DFT results

[r2SCAN+U, scaled to measurement] monoclinic AlScMgO₄ in P2/m: energy of Mn⁴⁺'s ²E line from r2SCAN+U = 1.91 eV
[r2SCAN+U, scaled to measurement] monoclinic AlGaIn₂O₆ in Pm: energy of Mn⁴⁺'s ²E line from r2SCAN+U = 1.93 eV
[r2SCAN+U, scaled to measurement] Al₂MgO₄ spinel in Fd3̄m: energy of Mn⁴⁺'s ²E line from r2SCAN+U = 1.88 eV
[r2SCAN+U, scaled to measurement] NaNbO(SeO3)2 in Cmc21: energy of Mn⁴⁺'s ²E line from r2SCAN+U = 1.78 eV
[r2SCAN+U, scaled to measurement] Li3NbO4 in P2/c: energy of Mn⁴⁺'s ²E line from r2SCAN+U = 1.75 eV
[r2SCAN+U, scaled to measurement] Y4Zr3O12 in P-1: energy of Mn⁴⁺'s ²E line from r2SCAN+U = 1.88 eV